Crystal; Case; Method; Remark; Energy relative to the polar Pca21 film [meV per formula unit]
tetragonal (P42/nmc) phase of HfO2 doped with In on 6.25% of cation sites, with 1.56% of the O sites vacant for charge compensation; in-plane cell vectors of the polar phase's (001) plane scaled by 0% biaxial strain, own orientation of lowest energy, one special quasi-random Hf30In2O63 cell; DFT (PBEsol); "the same calculation in r2SCAN+rVV10 missed its lab check; the tetragonal cell is distorted, and is tetragonal only on average"; 47.7
antipolar orthorhombic (Pbca) HfO2 with Be on 3.12% of the cation sites and compensating vacancies on 1.56% of the O sites; clamped to the polar phase's (001) plane at 0% biaxial strain, in its own lowest orientation, one quasi-random Hf31BeO63 cell; HSE06 on r2SCAN+rVV10 geometries; not checked against measurements; -3.9
polar orthorhombic (Pca21) ZrO2 with La on 6.25% of the cation sites and compensating vacancies on 1.56% of the O sites; in-plane cell vectors of the polar phase's (111) plane scaled by -2% biaxial strain, own orientation of lowest energy, one special quasi-random Zr30La2O63 cell; DFT-LDA; not checked against measurements; -0.7
monoclinic (P21/c) Hf0.5Zr0.5O2 with Ba on 3.12% of the cation sites and compensating vacancies on 1.56% of the O sites; clamped to the polar phase's (001) plane at -1% biaxial strain, in its own lowest orientation, one quasi-random Zr16Hf15BaO63 cell; DFT (r2SCAN); not checked against measurements; -30.3